First-principles data

According to B2GP-PLYP-D3(BJ)//ωB97X-D3(BJ), the process Nb(O)H3(g) + e⁻ → NbH3(g) + O⁺(g) + 2e⁻ (remark: not checked against measurements; a structure keeps a stray imaginary mode) has an Eth (thermochemical, 0 K) of 21.85 eV. At the r²SCAN level, In-substituted AlN in the rocksalt structure (In cation-site fraction 16.7%) (fully relaxed, single Al40In8N48 SQS) (remark: the same calculation in r2SCAN+rVV10 missed its lab check) shows a relative energy with respect to the wurtzite phase of 467.0 meV per formula unit. At the ωB97M-V/SMD//B3LYP-D4 with 12 explicit outer waters plus a DLPNO-CCSD(T) correction found without them level, the solution-phase equilibrium C2H8N2 + [Zn(H2O)6]²⁺ ⇌ [Zn(C2H8N2)(H2O)4]²⁺ + 2 H2O (solvent: water) (ligand, in any protonation state: ethylenediamine) (remark: the same calculation in ωB97M-V/SMD missed its lab check; the method's mean absolute error on like measurements is 2.3 log units; a structure keeps a stray imaginary mode) shows a log K for binding at 25 °C of 11.3. According to r²SCAN-D4//ωB97X-D3(BJ), the gas-phase dissociative ionization e⁻ + WCl2Br → WCl2 + Br⁺ + 2 e⁻ (remark: not checked against measurements; a ground state's spin is unsure) has an Eth (thermochemical, 0 K) of 15.72 eV.